Computed values

With DFT (PBEsol), we obtain for Ga₂In₃As₂Sb₃(11-20) (R3m) (8.8 Å thick) an ionization potential (IP) of 4.70 eV.
With DFT (r2SCAN), we obtain for AlGa₄As₅(100) (Imm2) (8.1 Å thick) an ionization potential (IP) of 5.30 eV.
Calculations on Au₂CsP(010) (Cmcm) (21.6 Å thick) with rev-vdW-DF2 yield an ionization potential (IP) of 3.36 eV.
Calculations on Pb₄AsI₅(100) (C2/m) (9.6 Å thick) with TASK yield an ionization potential (IP) of 5.08 eV.